{"compound": "Si-I", "system": "substitutional Al complexed with substitutional Au (Al_Si–Au_Si), charge -1, spin 1/2, about Cs symmetry, nucleus: Si with 3 Si at 2.34 to 2.37 Å and 1 Al at 2.43 Å, 4.49 Å from the atom with the most spin, mean of 2 alike", "method": "DD-PBE0 on HSE06 geometries", "Voronoi spin population of the atom [electrons]": 0.026}